Crystal; Space group; System; Method; Result
vanadium(III) oxyfluoride (VOF); P41212; -; r²SCAN; "cell parameter a 4.629 Å; lattice parameter c 6.106 Å"
MgRhCuSn; F-43m; In on the Sn site, 7.69% In; r²SCAN; "cell parameter a 6.308 Å; mean dopant-site bond length (CN = 8) 2.763 Å; volume change per atom -0.008 %"